DFT results

formula & method & valence offset (film less substrate) [eV] & conduction offset (film less substrate) [eV] \\
\hline
cubic Ca$_{3}$PN(110)/orthorhombic AlTaO$_{4}$(010) heterointerface & r2SCAN+rVV10 with HSE06 band edges & 3.72 & 0.36 \\